Computed values

SCAN+rVV10 predicts that CuSr (#166) (-0.75% isotropic strain within the (0001) plane) has a density of states within about 0.2 eV of the Fermi energy of 0.537 states/eV per atom and an average band velocity magnitude at EF of 5.271 10⁵ m/s.

DFT (PBEsol) predicts that Ir2Co3PtAl2 (Pmmm) (-0.5% biaxial strain in the (001) plane) has a density of states within about 0.2 eV of the Fermi energy of 1.172 states/eV per atom, a spin polarization around the Fermi energy of -28.36 %, a largest local spin magnetic moment μ_spin of 1.512 μ_B, a total energy per atom referenced to zero strain of 0.451 meV/atom and an average in-plane normal stress (+ tensile, − compressive) of -1.295 GPa.

DFT (r2SCAN) gives Al6Cu3Pt (#156) ((0001)-plane biaxial strain: +2.4%, cell clamped out of plane) a density of states within about 0.2 eV of the Fermi energy of 0.269 states/eV per atom, a total energy per atom referenced to zero strain of 15.18 meV/atom and an average in-plane normal stress (+ tensile, − compressive) of 6.404 GPa.

DFT (LDA) predicts that Th2NiSnN2As2 (P-4m2) has a density of states within about 0.2 eV of the Fermi energy of 0.250 states/eV per atom.

SG4 predicts that AuRbF4 (#123) has a density of states within about 0.2 eV of the Fermi energy of 0.158 states/eV per atom.

hybrid DFT (HSE06) gives PdCaPO6 (#149) ((0001)-plane biaxial strain: -3.6%, cell clamped out of plane) (remark: doubtful: the average over energy may be far from the value at the Fermi level itself, and can even change the other way) a density of states within about 0.2 eV of the Fermi energy of 0.433 states/eV per atom.

When UGeS (P4/nmm) is measured, the ordered moment is 1.3 μB (ZrSiS type, for U). hybrid DFT (HSE06) gives UGeS (#129) a density of states within about 0.2 eV of the Fermi energy of 0.277 states/eV per atom, a spin polarization around the Fermi energy of 13.95 % and a largest local spin magnetic moment μ_spin of 1.934 μ_B.

TPSS gives Ag9Cu (P4/m) (+3% biaxial strain in the (100) plane) a density of states within about 0.2 eV of the Fermi energy of 0.273 states/eV per atom.

rMS-RPBEl predicts that Au2PbSb (P4/mmm) (on the lattice of Au2SnSb) has a density of states within about 0.2 eV of the Fermi energy of 0.422 states/eV per atom and an average band velocity magnitude at EF of 11.70 10⁵ m/s.

DFT (PBEsol) gives AgCo3TaTi (#160) a density of states within about 0.2 eV of the Fermi energy of 1.372 states/eV per atom, a spin polarization around the Fermi energy of -32.77 % and a largest local spin magnetic moment μ_spin of 0.329 μ_B.

DFT (r2SCAN) predicts that CaCo5 (P6/mmm) (+1.2% shear strain between [11-20] and [1-100]) (remark: doubtful: the cells may be in different spin or electronic states, so their differences needn't come from the stated change) has a density of states within about 0.2 eV of the Fermi energy of 0.970 states/eV per atom, a spin polarization around the Fermi energy of -79.17 % and a largest local spin magnetic moment μ_spin of 1.831 μ_B.

AM05 gives Au3ZrSr2Sb4 (#115) (constrained to the Sr2ZrPd3Sb4 lattice) a density of states within about 0.2 eV of the Fermi energy of 0.482 states/eV per atom.